DFT (r2SCAN) gives Ba2CoAs2 in Ibam a total magnetic moment per atom of 0.00 μB/atom.
r²SCAN+U predicts that Y4Co3TiO14 in R-3m has a K0 of 202 GPa.
r²SCAN+U predicts that Er6Mn5O18 in P21/c has a shear elastic modulus of 75 GPa and an elastic modulus of 197 GPa.
r²SCAN+rVV10 gives Zn2MnWS6 in P-3 (remark: the magnetic order is undecided) a largest local moment of 3.32 μB, a Js of 0.05 T, an abs((N_↑ − N_↓)/(N_↑ + N_↓)) at EF of 52 % and a lowest energy among non-FM spin configurations, referenced to FM of -5 meV per magnetic atom.